{"formula": "ScMnFe4", "sg": "F-43m", "xc": "r2SCAN", "calculated band gap [eV]": 0.00}
{"formula": "trigonal AlSiHSe", "sg": "P3̄m1", "xc": "HSE06", "calculated band gap [eV]": 1.96}